[PBEsol] SnPbSi [P-3m1]: D(E) averaged from about 0.2 eV below to about 0.2 eV above EF = 0.290 states/eV per atom, arithmetic mean of the Voigt and Reuss shear moduli = 13.23 GPa, Young's modulus E in the Hill approximation = 35.88 GPa, elastic constant C11 = 54.12 GPa, elastic constant C12 = 35.34 GPa, elastic constant C13 = 29.51 GPa
[HISS] ScRuGa intermetallic [P-62m]: D(E) averaged from about 0.2 eV below to about 0.2 eV above EF = 0.310 states/eV per atom
[BEEF-vdW] Sn3TeSe5 [P3m1]: D(E) averaged from about 0.2 eV below to about 0.2 eV above EF = 0.175 states/eV per atom
[PBEsol] TaNiSi4 (tantalum nickel silicide) [R-3m]: D(E) averaged from about 0.2 eV below to about 0.2 eV above EF = 0.443 states/eV per atom, arithmetic mean of the Voigt and Reuss shear moduli = 73.32 GPa, Young's modulus E in the Hill approximation = 191.2 GPa, elastic constant C11 = 227.5 GPa, elastic constant C12 = 128.4 GPa, elastic constant C13 = 105.8 GPa